First-principles data

TASK on r2SCAN geometries run on InGaZnO4 (R3m) with Sn on 25% of the Zn sites (3.1×10²¹ cm⁻³), crystal with Ga and Zn in separate layers, periodic array of neutral dopants, at the undoped r2SCAN lattice, no spin-orbit coupling (remark: not checked against measurements) finished: calculated centre of gravity of the impurity band in the band gap above the top of the valence band = 2.99 eV, calculated E_bottom(in-gap impurity band) − E_V = 1.99 eV, calculated E_max(in-gap impurity band) − E_v = 3.29 eV, occupied fraction of the impurity-derived gap states = 100 %, fraction of the in-gap impurity band localized on Sn = 30 %, projection of the in-gap impurity band onto the atoms adjacent to Sn = 48 %
TASK on r2SCAN geometries run on R3m-phase InGaZnO4 doped on the Ga site at Sb/(Sb + Ga) = 11.1 at.% (1.4×10²¹ Sb atoms/cm³), crystal with Ga and Zn in separate layers, periodic array of neutral dopants, at the undoped r2SCAN lattice, no spin-orbit coupling (remark: not checked against measurements) finished: calculated centre of gravity of the impurity band in the band gap above the top of the valence band = 1.89 eV, calculated E_bottom(in-gap impurity band) − E_V = 1.51 eV, calculated E_max(in-gap impurity band) − E_v = 1.99 eV, occupied fraction of the impurity-derived gap states = 100 %, fraction of the in-gap impurity band localized on Sb = 32 %, projection of the in-gap impurity band onto the atoms adjacent to Sb = 49 %
HSE06 on r2SCAN geometries run on β-Ga2O3 (C2/m) with La on 8.33% of the Ga sites (3.2×10²¹ cm⁻³), periodic array of neutral dopants, site beside 6 O, at the undoped r2SCAN lattice, no spin-orbit coupling (remark: not checked against measurements) finished: calculated centre of gravity of the impurity band in the band gap above the top of the valence band = 0.12 eV, calculated E_bottom(in-gap impurity band) − E_V = 0.07 eV, calculated E_max(in-gap impurity band) − E_v = 0.17 eV, occupied fraction of the impurity-derived gap states = 100 %, fraction of the in-gap impurity band localized on La = 7 %, projection of the in-gap impurity band onto the atoms adjacent to La = 53 %
HSE06 on r2SCAN geometries run on heavily doped InP (F-43m) with 3.7% substitution of P by O ([O] = 7.3×10²⁰ cm⁻³), periodic array of neutral dopants, at the undoped r2SCAN+rVV10 lattice, no spin-orbit coupling (remark: not checked against measurements; its carriers are neither clearly free nor bound) finished: calculated centre of gravity of the impurity band in the band gap above the top of the valence band = 1.24 eV, calculated E_bottom(in-gap impurity band) − E_V = 0.32 eV, calculated E_max(in-gap impurity band) − E_v = 1.59 eV, occupied fraction of the impurity-derived gap states = 50 %, fraction of the in-gap impurity band localized on O = 7 %, projection of the in-gap impurity band onto the atoms adjacent to O = 40 %
HSE06 on r2SCAN geometries run on In2O3 (Ia-3) with H on 4.17% of the O sites (1.9×10²¹ cm⁻³), periodic array of neutral dopants, at the undoped r2SCAN lattice, no spin-orbit coupling (remark: not checked against measurements) finished: calculated centre of gravity of the impurity band in the band gap above the top of the valence band = 0.06 eV, calculated E_bottom(in-gap impurity band) − E_V = 0.02 eV, calculated E_max(in-gap impurity band) − E_v = 0.090 eV, occupied fraction of the impurity-derived gap states = 100 %, fraction of the in-gap impurity band localized on H = 10 %, projection of the in-gap impurity band onto the atoms adjacent to H = 7 %
TASK on r2SCAN geometries run on 4H-SiC (P63mc) doped with 3.8×10²⁰ cm⁻³ Sn (0.781% of the C sublattice), periodic array of neutral dopants, site beside 4 Si (hexagonal), at the undoped r2SCAN lattice, site symmetry 3m, no spin-orbit coupling (remark: not checked against measurements; another form is close in energy, and other methods may prefer it) finished: calculated centre of gravity of the impurity band in the band gap above the top of the valence band = 0.79 eV, calculated E_bottom(in-gap impurity band) − E_V = 0.58 eV, calculated E_max(in-gap impurity band) − E_v = 1.12 eV, occupied fraction of the impurity-derived gap states = 100 %, fraction of the in-gap impurity band localized on Sn = 33 %, projection of the in-gap impurity band onto the atoms adjacent to Sn = 19 %
r2SCAN run on heavily doped GaAs (F-43m) with 3.7% substitution of As by O ([O] = 8.1×10²⁰ cm⁻³), periodic array of neutral dopants, at the undoped r2SCAN lattice, no spin-orbit coupling (remark: not checked against measurements; its carriers are neither clearly free nor bound) finished: calculated centre of gravity of the impurity band in the band gap above the top of the valence band = 0.74 eV, calculated E_bottom(in-gap impurity band) − E_V = 0.00 eV, calculated E_max(in-gap impurity band) − E_v = 1.20 eV, occupied fraction of the impurity-derived gap states = 50 %, fraction of the in-gap impurity band localized on O = 9 %, projection of the in-gap impurity band onto the atoms adjacent to O = 37 %
TASK on r2SCAN geometries run on In2O3:Sb (Ia-3, 6.25% of In sites, [Sb] = 1.9×10²¹ cm⁻³), periodic array of neutral dopants, site beside 6 O, at the undoped r2SCAN lattice, no spin-orbit coupling (remark: not checked against measurements) finished: calculated centre of gravity of the impurity band in the band gap above the top of the valence band = 2.44 eV, calculated E_bottom(in-gap impurity band) − E_V = 1.79 eV, calculated E_max(in-gap impurity band) − E_v = 2.60 eV, occupied fraction of the impurity-derived gap states = 100 %, fraction of the in-gap impurity band localized on Sb = 32 %, projection of the in-gap impurity band onto the atoms adjacent to Sb = 50 %
TASK on r2SCAN geometries run on Si (Fd-3m) with Te on 0.463% of the Si sites (2.3×10²⁰ cm⁻³), periodic array of neutral dopants, at the undoped r2SCAN lattice, no spin-orbit coupling (remark: not checked against measurements; its carriers are neither clearly free nor bound) finished: calculated centre of gravity of the impurity band in the band gap above the top of the valence band = 0.97 eV, calculated E_bottom(in-gap impurity band) − E_V = 0.80 eV, calculated E_max(in-gap impurity band) − E_v = 1.01 eV, occupied fraction of the impurity-derived gap states = 84 %, fraction of the in-gap impurity band localized on Te = 12 %, projection of the in-gap impurity band onto the atoms adjacent to Te = 28 %
HSE06 on r2SCAN geometries run on R3m-phase InGaZnO4 doped on the Zn site at Sb/(Sb + Zn) = 25 at.% (3.1×10²¹ Sb atoms/cm³), crystal with Ga and Zn in separate layers, periodic array of neutral dopants, at the undoped r2SCAN lattice, site symmetry m, no spin-orbit coupling (remark: not checked against measurements; the valence band edge is ill-defined) finished: calculated centre of gravity of the impurity band in the band gap above the top of the valence band = 1.69 eV, calculated E_bottom(in-gap impurity band) − E_V = 0.88 eV, calculated E_max(in-gap impurity band) − E_v = 1.95 eV, occupied fraction of the impurity-derived gap states = 100 %, fraction of the in-gap impurity band localized on Sb = 32 %, projection of the in-gap impurity band onto the atoms adjacent to Sb = 50 %
TASK on r2SCAN geometries run on InGaZnO4 (R3m) with B on 25% of the Ga sites (3.1×10²¹ cm⁻³), crystal with Ga and Zn in separate layers, periodic array of neutral dopants, at the undoped r2SCAN lattice, site symmetry 3m, no spin-orbit coupling (remark: not checked against measurements; the valence band edge is ill-defined) finished: calculated centre of gravity of the impurity band in the band gap above the top of the valence band = 0.23 eV, calculated E_bottom(in-gap impurity band) − E_V = 0.11 eV, calculated E_max(in-gap impurity band) − E_v = 0.39 eV, occupied fraction of the impurity-derived gap states = 100 %, fraction of the in-gap impurity band localized on B = 0.0 %, projection of the in-gap impurity band onto the atoms adjacent to B = 39 %
LAK on r2SCAN geometries run on GaAs (F-43m) at 6.25% O occupancy of the As site (1.4×10²¹ O atoms per cm³), periodic array of neutral dopants, at the undoped r2SCAN lattice, no spin-orbit coupling (remark: not checked against measurements; its carriers are neither clearly free nor bound) finished: calculated centre of gravity of the impurity band in the band gap above the top of the valence band = 1.16 eV, calculated E_bottom(in-gap impurity band) − E_V = 0.27 eV, calculated E_max(in-gap impurity band) − E_v = 1.37 eV, occupied fraction of the impurity-derived gap states = 50 %, fraction of the in-gap impurity band localized on O = 8 %, projection of the in-gap impurity band onto the atoms adjacent to O = 37 %